Calculated properties

BaLa₃Al₄O₁₂ (Im3̄m); r²SCAN; ρ: 6.38 g/cm^3; E_compound − E_competing phases: 55 meV/atom; atomisation energy per atom: 6.51 eV atom⁻¹; total DOS at the Fermi energy: 0.43 per eV per atom